Within r2SCAN, Cu₂MgNi₂O₅ (#12) is found to have a volume per atom of 9.5 A^3/atom.